Calculated properties

the reaction SiHCl3* → SiCl3* + H* on Si-terminated CoSi2(111) precovered with 0.7 iPr-dad per nm² (1.49 nm² cell, iPr-dad: 1,4-diisopropyl-1,4-diazabutadiene) was studied in optB88-vdW//rev-vdW-DF2 (remark: the same calculation in rev-vdW-DF2 missed its lab check on clean surfaces' barriers; DFT didn't follow the whole path), where its activation barrier from the adsorbed reactant equals 0.58 eV and its energy of the transition state relative to the gas-phase reactant equals -0.06 eV. the reaction Ti(CH3)Cl3* → Ti(CH3)Cl2* + Cl* on Al-terminated γ-TiAl(110) precovered with 17.5 Al per nm² (slab area 1.37 × 10⁻¹⁴ cm² per cell) was studied in rev-vdW-DF2 (remark: this method missed its lab check on clean surfaces' barriers; DFT didn't follow the whole path), where its activation barrier from the adsorbed reactant equals 0.11 eV and its energy of the transition state relative to the gas-phase reactant equals -0.35 eV. Within optB88-vdW//rev-vdW-DF2, the transfer of one hydrogen atom from C2H2* to the surface, leaving CHC*, on Al/Rh-terminated RhAl(110) at an initial coverage of 15.8 Al* per nm² (slab area 1.01 × 10⁻¹⁴ cm² per cell) (remark: the same calculation in rev-vdW-DF2 missed its lab check on clean surfaces' barriers; the surface itself rearranges) is found to have an activation barrier from the adsorbed reactant of 1.64 eV, an energy of the transition state relative to the gas-phase reactant of -0.37 eV and an energy of the transition state less that on the clean surface, both relative to the gas of 0.34 eV. Within optB88-vdW//rev-vdW-DF2, CH3Br* → CH3* + Br* on Si-terminated HfSi(210) (b < c < a) (remark: the same calculation in rev-vdW-DF2 missed its lab check) is found to have an activation barrier from the adsorbed reactant of 0.58 eV and an energy of the transition state relative to the gas-phase reactant of -0.33 eV. Within RPBE//rev-vdW-DF2, the reaction AlH3(N(CH3)3)* → AlH2(N(CH3)3)* + H* on Al-terminated Ni2Al3(10-11) is found to have an activation barrier from the adsorbed reactant of 0.41 eV and an energy of the transition state relative to the gas-phase reactant of -0.89 eV. Within r²SCAN+rVV10//rev-vdW-DF2, the reaction Al(CH3)2Cl* → Al(CH3)2* + Cl* on Al-terminated Al3Ta(110) precovered with 8.6 CH3O per nm² (1.4 nm² cell) (remark: the same calculation in rev-vdW-DF2 missed its lab check on clean surfaces' barriers; an adsorbed state may be short-lived; the layer has a lower arrangement that the search missed; the saddle has no imaginary mode on a rigid slab; the surface itself rearranges; the layer rearranges into a higher form than its reference, and a lower one may exist) is found to have an activation barrier from the adsorbed reactant of 2.05 eV. Within rev-vdW-DF2, the reaction N2H4* → 2 NH2* on Ir(211) precovered with 1.6 hfac per nm² (1.82 nm² cell, hfac: hexafluoroacetylacetonate) (remark: this method missed its lab check on clean surfaces' barriers) is found to have an activation barrier from the adsorbed reactant of 0.28 eV and a reverse activation barrier from the separately adsorbed products of 2.16 eV. the reaction SiCl2I* → SiCl2* + I* on Sc/Si-terminated ScSi(010) (axes c < a < b) was studied in optB88-vdW//rev-vdW-DF2 (remark: the same calculation in rev-vdW-DF2 missed its lab check; further bonds break past the saddle), where its activation barrier from the adsorbed reactant equals 0.08 eV. Within optB88-vdW//rev-vdW-DF2, the reaction Hf(NH3)CpCl3* → HfCpCl3* + NH3* on Hf/N-terminated HfN(100) (remark: the same calculation in rev-vdW-DF2 missed its lab check; an adsorbate's ring lies on the surface, and has nearly left its metal; the barrier may be far too high, as the path may not begin at the reactant's lowest pose) is found to have an activation barrier from the adsorbed reactant of 1.01 eV. the dissociation of adsorbed CH3CH2OH into adsorbed CH3CHOH and H on O-precovered Ru(0001) (9.8 O atoms per nm²) (slab area 1.02 × 10⁻¹⁴ cm² per cell) was studied in r²SCAN+rVV10//rev-vdW-DF2 (remark: the same calculation in rev-vdW-DF2 missed its lab check on clean surfaces' barriers; the barrier may be too high, as the path starts above the reactants' lowest state), where its activation barrier from the adsorbed reactant equals 1.27 eV, its reverse activation barrier from the separately adsorbed products equals 0.52 eV and its energy of the transition state less that on the clean surface, both relative to the gas equals 0.23 eV. the reaction ZrCp2Cl* → ZrCp2* + Cl* on Si-terminated ZrSi2(021) (axes c < a < b) was studied in RPBE//rev-vdW-DF2, where its activation barrier from the adsorbed reactant equals 0.81 eV. the elementary step C2H4* → CH2CH* + H* at the Al/Ru-terminated (110) surface of RuAl was studied in r²SCAN+rVV10//rev-vdW-DF2 (remark: the same calculation in rev-vdW-DF2 missed its lab check; the slab's lower magnetic state isn't used), where its activation barrier from the adsorbed reactant equals 0.26 eV and its energy of the transition state relative to the gas-phase reactant equals -1.30 eV. Within optB88-vdW//rev-vdW-DF2, the reaction NiCp2* → Ni(cyclo[CCHCHCHCH])(Cp)* + H* on Ni/Si-terminated NiSi(111) precovered with 7.8 Ni per nm² (1.54 nm² cell) (remark: the same calculation in rev-vdW-DF2 missed its lab check on clean surfaces' barriers; an adsorbate's ring lies on the surface, and has nearly left its metal; the barrier may be far too high, as the path may not begin at the reactant's lowest pose) is found to have an activation barrier from the adsorbed reactant of 1.29 eV. the reaction CH2CCHNCH* → CH2CCHN* + CH* on Al/Cu-terminated θ-CuAl2(101) was studied in RPBE//rev-vdW-DF2 (remark: the surface itself rearranges), where its activation barrier from the adsorbed reactant equals 1.51 eV. Mo(HBr)(NH)Br_ads → Mo(NH)Br_ads + HBr_ads on Mo2N(001) (β phase, Mo/N surface termination) was studied in r²SCAN+rVV10//rev-vdW-DF2 (remark: the same calculation in rev-vdW-DF2 missed its lab check; the program warned about an electronic state), where its activation barrier from the adsorbed reactant equals 0.65 eV. Within optB88-vdW//rev-vdW-DF2, *BH2N(C(CH3)(NCH3))(CH3) → *Me-amd + *BH2 over Rh(111) (Me-amd: N,N'-dimethylacetamidinate) (remark: the same calculation in rev-vdW-DF2 missed its lab check; a lower, chelated state may have been missed) is found to have an activation barrier from the adsorbed reactant of 0.74 eV. the dissociation of adsorbed SiH2Cl2 into adsorbed SiH2Cl and Cl on the F-covered, Si-terminated TaSi2(10-12) surface (15.7 F nm⁻²) (slab area 1.53 × 10⁻¹⁴ cm² per cell) was studied in rev-vdW-DF2 (remark: this method missed its lab check on clean surfaces' barriers; the surface itself rearranges; the layer rearranges into a lower form than its reference; it may split as it lands; the layer has a lower arrangement that the search missed; counts from the reactant's rearranged layer; the top may be too high, as its layer is in a higher form than the reactant's; the search may have missed a lower arrangement of the layer; may include a further rebuilding of the surface), where its activation barrier from the adsorbed reactant equals 2.99 eV. Within r²SCAN+rVV10//rev-vdW-DF2, the reaction Si3H8* → SiH3SiHSiH3* + H* on Si-terminated PtSi(011) (axes b < a < c) precovered with 4.4 PF3 per nm² (slab area 1.58 × 10⁻¹⁴ cm² per cell) (remark: the same calculation in rev-vdW-DF2 missed its lab check on clean surfaces' barriers; the layer has a lower arrangement that the search missed; the search may have missed a lower arrangement of the layer) is found to have an activation barrier from the adsorbed reactant of 0.08 eV, an energy of the transition state relative to the gas-phase reactant of -0.39 eV and an energy of the transition state less that on the clean surface, both relative to the gas of 0.04 eV. the reaction Mo((CH3)3CN)2(N(CH3)2)2* → Mo((CH3)3CN)(N(CH3)2)2* + (CH3)3CN* on Mo(110) precovered with 14.3 Al per nm² (slab area 1.75 × 10⁻¹⁴ cm² per cell) was studied in optB88-vdW//rev-vdW-DF2 (remark: the same calculation in rev-vdW-DF2 missed its lab check on clean surfaces' barriers; the saddle has no imaginary mode on a rigid slab), where its activation barrier from the adsorbed reactant equals 0.55 eV, its energy of the transition state relative to the gas-phase reactant equals -1.66 eV and its energy of the transition state less that on the clean surface, both relative to the gas equals 2.58 eV. Within rev-vdW-DF2, the splitting of H2* into 2 H* on Si-terminated tetragonal WSi2(112) with Cl precoverage of 8.0 per nm² (slab area 1.24 × 10⁻¹⁴ cm² per cell) (remark: this method missed its lab check on clean surfaces' barriers; the surface itself rearranges; the layer has a lower arrangement that the search missed; may include a further rebuilding of the surface; the saddle is mainly another motion than the bond's breaking) is found to have an activation barrier from the adsorbed reactant of 0.68 eV. the elementary step CH3CH(C)NCHCNC(CH)CH2* + * → CH3CH(C)NCHCNCCH2* + CH* on Ni(111) was studied in optB88-vdW//rev-vdW-DF2 (remark: the same calculation in rev-vdW-DF2 missed its lab check), where its activation barrier from the adsorbed reactant equals 0.44 eV. Within r²SCAN+rVV10//rev-vdW-DF2, the reaction Rh(cyclo[CCHCHCHCH])* → Rh* + cyclo[CCHCHCHCH]* on Si-terminated MnP-type RhSi(011) (axes b < a < c) precovered with 15.2 Si per nm² (slab area 1.58 × 10⁻¹⁴ cm² per cell) (remark: the same calculation in rev-vdW-DF2 missed its lab check on clean surfaces' barriers; the surface itself rearranges; an adsorbed state may be short-lived; the saddle has no imaginary mode on a rigid slab) is found to have an activation barrier from the adsorbed reactant of 1.58 eV. Within RPBE//rev-vdW-DF2, the reaction Mo((CH3)3CN)2(N(CH3)2)2* → Mo(CH3C(CH2)(CH3)N)((CH3)3CN)(N(CH3)2)2* + H* on Si-terminated tetragonal MoSi2(112) precovered with 4.8 CH3 per nm² (slab area 1.65 × 10⁻¹⁴ cm² per cell) (remark: the surface itself rearranges; the layer rearranges into a higher form than its reference, and a lower one may exist; the reactant is unbound in this method, so this means little) is found to have an activation barrier from the adsorbed reactant of 6.56 eV. Within optB88-vdW//rev-vdW-DF2, the elementary step NbCl5* → NbCl4* + Cl* on the Si-terminated (10-12) surface of NbSi2 at a preadsorbed Si coverage of 13.7 nm⁻² (slab area 1.53 × 10⁻¹⁴ cm² per cell) (remark: the same calculation in rev-vdW-DF2 missed its lab check on clean surfaces' barriers; a ligand has nearly left the adsorbed molecule; the layer has a lower arrangement that the search missed; the surface itself rearranges) is found to have an activation barrier from the adsorbed reactant of 0.06 eV.